Computed values

| compound | case | method | mean anion displacement between the two polarization states, relative to the cations [Å] | mean effective charge of an anion over its switching displacement [e] |
|---|---|---|---|---|
| nitrogen-doped polar orthorhombic ZrO₂ (space group Pca2_1), N on 3.12% of anion sites, compensating V_O on 1.56% of O sites | (001)-oriented film under 0% in-plane biaxial strain, Zr₃₂O₆₁N₂ cell, homogeneous switching through the tetragonal structure | r2SCAN+rVV10 | 0.534 | -1.98 |
| polar orthorhombic ZrO₂ doped with 3.12% Mg (cation-site basis) with both compensating (1.56%) and uncompensated (1.56%) vacancies on the O sites | zero external stress, one special quasi-random Zr₃₁MgO₆₂ cell, domain-wall-free switching with interchange of the spacer and polar layers | r2SCAN+rVV10 | 0.546 | -2.02 |
| polar o-phase (Pca21) ZrO₂ containing uncompensated O vacancies at a site concentration of 3.12% | (001)-oriented film under -2% in-plane biaxial strain, Zr₃₂O₆₂ cell, homogeneous switching through the tetragonal structure | r2SCAN+rVV10 | 0.640 | -2.05 |
| wurtzite ZnO with Na on 8.33% of the cation sites and Ga on 8.33% of the cation sites | stress-free, one quasi-random Zn40Na4Ga4O48 cell, uniform polarization reversal through the layered hexagonal structure | r2SCAN+rVV10 | 1.236 | -2.01 |
| Zn and Si co-doped wurtzite AlN (16.7% and 16.7% of cation sites, respectively) | uniform switching path through layered-hexagonal, (0001) film, ε_biax = +2%, one quasirandom Al₃₂Zn₈Si₈N₄₈ cell | r2SCAN+rVV10 | 1.142 | -3.02 |
| polar orthorhombic (Pca21) Hf0.5Zr0.5O2 with La on 6.25% of the cation sites and W on 3.12% of the cation sites | stress-free, one quasi-random Zr15Hf14La2WO64 cell, uniform polarization reversal through the tetragonal structure | r2SCAN+rVV10 | 0.556 | -1.96 |